Calculated properties

When Au1 Pt1 Si2 Sr1 (No. 119) (on the lattice of SrAuCuSi2) is calculated with r²SCAN+SOC, the density of states within about 0.2 eV of the Fermi energy is 0.448 states/eV per atom. When Cd2 Cu1 (No. 123) is calculated with r²SCAN+SOC, the density of states within about 0.2 eV of the Fermi energy is 0.216 states/eV per atom. We ran rVV10 on C3 Ge1 Nb3 Sn1 (No. 25) (+1.5% biaxial strain in the (001) plane) and found that its density of states within about 0.2 eV of the Fermi energy is 0.504 states/eV per atom, its strain-induced change in total energy is 2.829 meV/atom and its mean in-plane stress σ∥ (positive = tensile) is 1.671 GPa. We ran rMS-RPBEl on Mo4 W5 (No. 164) and found that its density of states within about 0.2 eV of the Fermi energy is 0.503 states/eV per atom. We ran HSE on Ga1 Hf4 Si1 (No. 97) and found that its density of states within about 0.2 eV of the Fermi energy is 0.433 states/eV per atom, its G_Hill is 97.10 GPa, its Young's modulus (Voigt–Reuss–Hill average) is 235.2 GPa, its c11 is 247.0 GPa, its c12 is 82.45 GPa and its c13 is 72.62 GPa. When tantalum monoboride (TaB) (No. 63) (+4.5% shear strain between [100] and [010]) is calculated with GGA-PBEsol, the density of states within about 0.2 eV of the Fermi energy is 0.207 states/eV per atom, the Fermi-surface average of vF is 6.642 10⁵ m/s, the strain-induced change in total energy is 17.45 meV/atom and the stress in shear is 11.23 GPa. We ran r²SCAN+D3(BJ) on S1 Te1 Ti1 (No. 187) (on the lattice of MoSTe) and found that its density of states within about 0.2 eV of the Fermi energy is 0.896 states/eV per atom. When NbPt4 (I4/m) is calculated with LAK, the density of states within about 0.2 eV of the Fermi energy is 0.948 states/eV per atom.